Task: estimate the r²SCAN result for GaAl2P3 (Cc).
Answer: volume 20 A^3/atom

Task: estimate the r²SCAN result for Sc5Te4 (I4/m).
Answer: volume 27 A^3/atom

Q: What does r2SCAN+rVV10 give for BaPd2Sn (Pmmn)?
A: The volume is 25 A^3/atom.

Task: estimate the r²SCAN result for Ir2Pb3 (R-3c).
Answer: volume 24 A^3/atom

Q: What does r2SCAN+U give for La4MgMo2O12 (P-1)?
A: The volume is 14 A^3/atom.

Q: What does r²SCAN give for MnPd3O8 (R-3m)?
A: The volume is 12 A^3/atom.

Q: What does r²SCAN give for Sc7Ge2Te2 (C2/m)?
A: The volume is 22 A^3/atom.

Q: What does r2SCAN+rVV10 give for K4Mg3H10 (I4/mmm)?
A: The volume is 14 A^3/atom.